DFT (LDA) predicts that Ca2 Mn1 O6 Ti1 (P4/mmm, no. 123) (remark: not the ground state) has a mean atomic volume of 10.5 Å^3/atom.